We ran DFT-PBEsol on hexagonal Cr2SbTe (P-6m2) and found that its unit-cell parameter a is 3.991 angstrom, its cell parameter along the c axis is 5.774 angstrom, its crystallographic density D_x is 7.367 g/cm³, its average nearest-neighbor distance is 2.715 angstrom and its minimum atomic pair distance r_min is 2.711 angstrom.
We ran AM05 on rhombohedral LiNbO3 (11-20) (R3c) (t_film = 7.7 Å) and found that its computed lowest direct bandgap is 2.888 eV. Experimentally, bulk LiNbO3 (R3c) has a smallest direct gap of 4.3 eV (single crystal, 298 K, direct transition).
We ran MACE-MPA-0 (machine-learned potential) on orthorhombic MgCd2ZnO4 (Amm2) and found that its volume per atom is 15 A^3/atom.
We ran DFT (r2SCAN) on rhombohedral TiWCP (11-20) (R3m) (t_film = 9.4 Å) and found that its work function Φ is 4.2 eV.
When orthorhombic Cs2NF (100) (Imm2) (t_film = 7.4 Å) is calculated with DFT-PBEsol, the valence band maximum below the vacuum level is 4.1 eV.
When Ti substituting for Hf (Ti_Hf) (next to 2 C and 4 N) in orthorhombic Hf4CN3 (Cmmm) (sublattice concentration 1/16) is calculated with DFT (r2SCAN), the unit-cell parameter a is 6.407 angstrom, the lattice constant b is 9.070 angstrom, the cell parameter along the c axis is 3.200 angstrom, the average bond length at the dopant site (6 nearest neighbors) is 2.251 angstrom and the ΔV_atom/V_atom is -0.893 %.
When pyrite-type CdS2 is calculated with PBE0, the computed largest energy gap near the Fermi level is 2.947 eV and the computed energy gap between occupied and unoccupied states is 2.947 eV.
We ran DFT-PBE on a two-dimensional (2D) nanosheet of InGaSeTe (remark: doubtful) and found that its electron affinity is 4.2 eV.